## cubic Zn2PdTi (space group F-43m, #216)
PET-MAD-S 1.6 (machine-learned potential) results
softest optical mode frequency at q = 0 (negative if unstable): 133.8 cm^-1

## cubic CH4 (space group I-43m, #217), at 0.5 GPa
HSE06+D3 results
remark: doubtful: two programs disagree under rVV10
softest optical mode frequency at q = 0 (negative if unstable): 176.0 cm^-1

## cubic Cu4AgTi (space group F-43m, #216), +1.5% shear strain between [001] and [110]
DFT (PBEsol) results
softest optical mode frequency at q = 0 (negative if unstable): 94.08 cm^-1

## tetragonal AgNb5 (space group P4/mmm, #123)
r2SCAN meta-GGA results
softest optical mode frequency at q = 0 (negative if unstable): 64.81 cm^-1

## rhombohedral Ba2NaKBr6 (space group R3, #146), +0.75% biaxial strain in the (0001) plane
DFT (PBEsol) results
softest optical mode frequency at q = 0 (negative if unstable): 39.77 cm^-1
average ε∞: 2.879
direction-averaged n(0): 1.697
signed birefringence (nε − nω): -0.013

## SnSi3 (space group Cm), +3% biaxial strain in the (001) plane
DFT-LDA results
softest optical mode frequency at q = 0 (negative if unstable): 64.89 cm^-1

## AlSb (space group F-43m), -2.4% biaxial strain in the (001) plane
DFT (PBEsol) results
softest optical mode frequency at q = 0 (negative if unstable): 318.3 cm^-1
mean phonon thermal conductivity κph at a temperature of 300 K: 38.63 W m⁻¹ K⁻¹
κph(300 K) perpendicular to the c axis: 37.26 W m⁻¹ K⁻¹
κL,c(300 K): 41.38 W m⁻¹ K⁻¹
average κL at 300 K (isotopically pure): 39.45 W m⁻¹ K⁻¹
experiment: unstrained AlSb (F-43m): thermal conductivity = 0.6 W/(cm K), or 60 W/(m K) (298 K, lattice part); unstrained AlSb (sphalerite, F-43m): thermal conductivity = 60 W/(m K) (300 K)

## orthorhombic NbKO3
r²SCAN+D3(BJ)-ATM results
softest optical mode frequency at q = 0 (negative if unstable): -48.33 cm^-1
average ε∞: 4.956
direction-averaged n(0): 2.226
experiment: electronic permittivity = 4.69, refractive index = 2.2 (single crystal, at 633 nm)

## rhombohedral Zn2Cd2S3Te (space group R3m, #160)
DFT (PBEsol) results
softest optical mode frequency at q = 0 (negative if unstable): 22.47 cm^-1

## rhombohedral Ni2IrGe4 (space group R-3m, #166)
MACE-MPA-0 (machine-learned potential) results
softest optical mode frequency at q = 0 (negative if unstable): 69.25 cm^-1

## Mg4NbBiN6 (space group Cm)
PET-OMat-S+D3(BJ) (machine-learned potential) results
softest optical mode frequency at q = 0 (negative if unstable): 117.9 cm^-1

## orthorhombic WHf2N (space group Immm, #71)
SevenNet-l3i5 (machine-learned potential) results
softest optical mode frequency at q = 0 (negative if unstable): 93.46 cm^-1